Computed values

When IrLa₂Te (R3̄m, No. 166) is calculated with r²SCAN+rVV10, the CIE L* is 69, the CIELAB red-green coordinate a* is 3, the b* is -7 and the CIE 1976 a,b chroma is 8. When V₂CrS₆ (P2/c, No. 13) is calculated with r²SCAN+rVV10, the cell volume per atom is 18.2 A^3/atom. We ran HSE on CrMgP₂O₇ (P1̄, No. 2) and found that its theoretical band gap is 4.39 eV. We ran r²SCAN on GaIrNiMn (I4̄m2, No. 119) and found that its average interband ε₂ between 800 and 2500 nm is 36. We ran r²SCAN+rVV10 on C₂₂H₁₄Cl₂F₄N₆O₂Zn (C2, No. 5) and found that its average QTAIM charge of F is -0.69 e. When Rh₂YSi₂ (P4/nmm, No. 129) is calculated with r²SCAN, the ε_2 at 3 eV excluding the intraband (Drude) term is 9.0 and the ε_2 at 5 eV excluding the intraband (Drude) term is 7.4. When CuPt₂Mg₃La₃ (P6̄2m, No. 189) is calculated with r²SCAN, the D(E_F) is 0.67 per eV per atom. When InMg₂SbO₆ (R3, No. 146) is calculated with r²SCAN, the modulus of rigidity is 87.8 GPa, the Young modulus is 224 GPa, the Poisson's coefficient ν is 0.28, the theoretical density is 5.65 g/cm³, the incompressibility K is 166 GPa and the elastic anisotropy (universal index) is 0.05. When InMg2SbO6 (rhombohedral Mg3TeO6 type, R-3) is measured, the density is 5.43 g/cm³ (X-ray density). We ran r²SCAN on VBiSrO₅ (P1̄, No. 2) and found that its splitting of the top two valence bands is 0.52 eV. We ran r²SCAN on PtNbSi (P6̄2m, No. 189) and found that its Fermi-level density of states g(E_F) in the presence of SOC is 0.62 per eV per atom and its cohesive energy including spin-orbit coupling is 6.19 eV/atom. We ran r²SCAN+rVV10 on C₁₀H₂₈Cl₄N₄O₄ (P1̄, No. 2) and found that its closest H–N contact distance is 1.05 angstrom, its closest C–H contact distance is 1.09 angstrom, its closest O–N contact distance is 1.41 angstrom and its closest H–Cl contact distance is 1.97 angstrom. We ran r²SCAN+rVV10 on PaTl₂KI₈ (P2/m, No. 10) and found that its per-atom electron population of the occupied K(3p) states is 6.0, its barycentre of the filled part of the K 3p band referenced to the valence band edge E_v is -13.27 eV, its per-atom electron population of the occupied Tl(6s) states is 1.9, its barycentre of the filled part of the Tl 6s band referenced to the valence band edge E_v is -4.10 eV, its per-atom electron population of the occupied Tl(6p) states is 1.0 and its per-atom electron population of the occupied Pa(6d) states is 2.8.